Computed values

When rock-salt thorium mononitride (Fm-3m, No. 225) is calculated with DFT (r2SCAN), the smallest principal value of ħω_p is 6.67 eV, the plasma frequency anisotropy ωp,mid/ωp,max along the principal axes is 1, the solar absorptance of a flat surface is 35 %, the luminous transmittance in daylight (10 nm film) is 68 %, the −ε′/ε″ (633 nm) is 1.31 and the reflectance at 633 nm is 67 %. We ran DFT (PBEsol) on SrLa3Te4 (Pm-3m, No. 221) (wavelength: 555, thickness: 200) and found that its smallest principal value of ħω_p is 4.28 eV, its plasma frequency anisotropy ωp,mid/ωp,max along the principal axes is 1, its reflectance at 555 nm is 14 %, its −ε′/ε″ (555 nm) is 0.00, its perceptual lightness L* is 46 and its redness (a*) is 4. When tantalum triselenide (P2_1/m, No. 11) (wavelength: 633, thickness: 10) is calculated with DFT (r2SCAN), the smallest principal value of ħω_p is 0.96 eV, the plasma frequency anisotropy ωp,mid/ωp,max along the principal axes is 0.41, the reflectance at 633 nm is 40 %, the −ε′/ε″ (633 nm) is 0.00, the perceptual lightness L* is 68 and the redness (a*) is 0.00. When Y2MnTe7 (Cmcm, No. 63) (wavelength: 633, thickness: 10) is calculated with r²SCAN+rVV10, the smallest principal value of ħω_p is 0.03 eV, the plasma frequency anisotropy ωp,mid/ωp,max along the principal axes is 1, the transparency bandwidth above the lowest plasmon energy is 0.00 eV, the reflectance at 633 nm is 57 %, the −ε′/ε″ (633 nm) is 0.03 and the perceptual lightness L* is 63. When Ga11SiO18 (Cm, No. 8) is calculated with DFT (r2SCAN), the smallest principal value of ħω_p is 2.51 eV, the plasma frequency anisotropy ωp,mid/ωp,max along the principal axes is 0.97, the solar absorptance of a flat surface is 73 %, the luminous transmittance in daylight (10 nm film) is 98 %, the −ε′/ε″ (633 nm) is 0.00 and the reflectance at 633 nm is 2 %. We ran r²SCAN+rVV10 on PbLuMn2Te8 (P4mm, No. 99) (wavelength: 633, thickness: 10) and found that its smallest principal value of ħω_p is 0.21 eV, its plasma frequency anisotropy ωp,mid/ωp,max along the principal axes is 1, its transparency bandwidth above the lowest plasmon energy is 0.00 eV, its reflectance at 633 nm is 44 %, its −ε′/ε″ (633 nm) is 0.00 and its perceptual lightness L* is 58. When NbSe4 (P4/mcc) is calculated with DFT (r2SCAN), the smallest principal value of ħω_p is 2.19 eV, the plasma frequency anisotropy ωp,mid/ωp,max along the principal axes is 0.57, the solar absorptance of a flat surface is 61 %, the luminous transmittance in daylight (10 nm film) is 37 %, the −ε′/ε″ (633 nm) is 0.00 and the reflectance at 633 nm is 37 %. When cubic MnTi2O4 is calculated with DFT (r2SCAN), the smallest principal value of ħω_p is 1.48 eV, the plasma frequency anisotropy ωp,mid/ωp,max along the principal axes is 1, the solar absorptance of a flat surface is 72 %, the luminous transmittance in daylight (200 nm film) is 10 %, the −ε′/ε″ (555 nm) is 0.00 and the reflectance at 555 nm is 16 %. When AuSbTe4 (P-3m1) (wavelength: 633, thickness: 10) is calculated with r²SCAN+D4, the smallest principal value of ħω_p is 4.27 eV, the plasma frequency anisotropy ωp,mid/ωp,max along the principal axes is 0.98, the reflectance at 633 nm is 76 %, the −ε′/ε″ (633 nm) is 1.28, the perceptual lightness L* is 87 and the redness (a*) is 3. When cubic SrNbO3 is calculated with DFT (r2SCAN), the smallest principal value of ħω_p is 4.81 eV, the plasma frequency anisotropy ωp,mid/ωp,max along the principal axes is 1, the solar absorptance of a flat surface is 34 %, the luminous transmittance in daylight (200 nm film) is 29 %, the −ε′/ε″ (555 nm) is 0.13 and the reflectance at 555 nm is 33 %. We ran DFT (PBEsol) on TiVSi4 (F222, No. 22) (wavelength: 250, thickness: 10) and found that its smallest principal value of ħω_p is 3.68 eV, its plasma frequency anisotropy ωp,mid/ωp,max along the principal axes is 0.96, its reflectance at 250 nm is 58 %, its −ε′/ε″ (250 nm) is 0.07, its perceptual lightness L* is 76 and its redness (a*) is 1. We ran DFT (r2SCAN) on BaGaN (P4/nmm, No. 129) and found that its smallest principal value of ħω_p is 1.48 eV, its plasma frequency anisotropy ωp,mid/ωp,max along the principal axes is 1, its solar absorptance of a flat surface is 65 %, its luminous transmittance in daylight (10 nm film) is 61 %, its −ε′/ε″ (633 nm) is 0.00 and its reflectance at 633 nm is 24 %. We ran DFT (r2SCAN) on Cu3GaS4 (P222_1, No. 17) and found that its smallest principal value of ħω_p is 1.97 eV, its plasma frequency anisotropy ωp,mid/ωp,max along the principal axes is 0.90, its solar absorptance of a flat surface is 52 %, its luminous transmittance in daylight (10 nm film) is 91 %, its −ε′/ε″ (633 nm) is 0.00 and its reflectance at 633 nm is 3 %. We ran DFT (r2SCAN) on Na2LuS2 (P-3m1, No. 164) and found that its smallest principal value of ħω_p is 0.71 eV, its plasma frequency anisotropy ωp,mid/ωp,max along the principal axes is 1, its solar absorptance of a flat surface is 75 %, its luminous transmittance in daylight (10 nm film) is 87 %, its −ε′/ε″ (633 nm) is 0.00 and its reflectance at 633 nm is 8 %. We ran r²SCAN+rVV10 on Sc2OS (P6_3/mmc, No. 194) and found that its smallest principal value of ħω_p is 1.37 eV, its plasma frequency anisotropy ωp,mid/ωp,max along the principal axes is 1, its solar absorptance of a flat surface is 38 %, its luminous transmittance in daylight (10 nm film) is 38 %, its −ε′/ε″ (633 nm) is 0.78 and its reflectance at 633 nm is 66 %. We ran DFT (r2SCAN) on BaSr2Hf6N9 (P-3m1, No. 164) and found that its smallest principal value of ħω_p is 3.54 eV, its plasma frequency anisotropy ωp,mid/ωp,max along the principal axes is 1, its solar absorptance of a flat surface is 50 %, its luminous transmittance in daylight (10 nm film) is 88 %, its −ε′/ε″ (633 nm) is 0.00 and its reflectance at 633 nm is 15 %.